Simulation summary

Within MACE-MPA-0 (machine-learned potential), Ruddlesden–Popper Sr3V2O7 (I4/mmm, tetragonal) is found to have an atomic volume of 13 Å³ per atom.